DFT results

- germanium carbide (space group P6₃/mmc), at 0.5 GPa: r2SCAN+D3(BJ) (V − V0)/V0 -1.649 %
- FeCoCu (space group P3m1), on the lattice of FeCoPt: DFT (PBE) theoretical energy band gap 0.00 eV